{"compound": "Sc3PtC", "space_group": "Pm-3m", "method": "r2SCAN", "Sc 3d PDOS at EF (states/eV/Sc atom)": 0.93, "Pt 5d PDOS at EF (states/eV/Pt atom)": 0.19, "C 2p PDOS at EF (states/eV/C atom)": 0.060}
{"compound": "Y2MgPd5Zn2", "space_group": "P4/mbm", "method": "r2SCAN", "Y 4d PDOS at EF (states/eV/Y atom)": 0.76, "Pd 4d PDOS at EF (states/eV/Pd atom)": 0.19, "Zn 3d PDOS at EF (states/eV/Zn atom)": 0.011}
{"compound": "Sr2Pt2Au", "space_group": "C2/c", "method": "r2SCAN", "Sr 4d PDOS at EF (states/eV/Sr atom)": 0.20, "Pt 5d PDOS at EF (states/eV/Pt atom)": 0.16, "Au 5d PDOS at EF (states/eV/Au atom)": 0.069}
{"compound": "BaCrSe2", "space_group": "P4/nmm", "method": "r2SCAN+rVV10", "Ba 5d PDOS at EF (states/eV/Ba atom)": 0.009, "Cr 3d PDOS at EF (states/eV/Cr atom)": 0.13, "Se 4p PDOS at EF (states/eV/Se atom)": 0.034}
{"compound": "Sr2Pt3Sn", "space_group": "R-3m", "method": "r2SCAN", "Sr 4d PDOS at EF (states/eV/Sr atom)": 0.45, "Pt 5d PDOS at EF (states/eV/Pt atom)": 0.30, "Sn 5s PDOS at EF (states/eV/Sn atom)": 0.095, "Sn 5p PDOS at EF (states/eV/Sn atom)": 0.45}
{"compound": "CuAg2Au9", "space_group": "P4/mmm", "method": "r2SCAN", "Cu 3d PDOS at EF (states/eV/Cu atom)": 0.075, "Ag 4d PDOS at EF (states/eV/Ag atom)": 0.035, "Au 5d PDOS at EF (states/eV/Au atom)": 0.090}
{"compound": "D0a TaNi3", "method": "r2SCAN", "Ta 5d PDOS at EF (states/eV/Ta atom)": 0.54, "Ni 3d PDOS at EF (states/eV/Ni atom)": 0.48}
{"compound": "TiPdAuIn", "space_group": "F-43m", "method": "r2SCAN", "Ti 3d PDOS at EF (states/eV/Ti atom)": 1.41, "Pd 4d PDOS at EF (states/eV/Pd atom)": 0.23, "Au 5d PDOS at EF (states/eV/Au atom)": 0.13, "In 5s PDOS at EF (states/eV/In atom)": 0.022, "In 5p PDOS at EF (states/eV/In atom)": 0.29}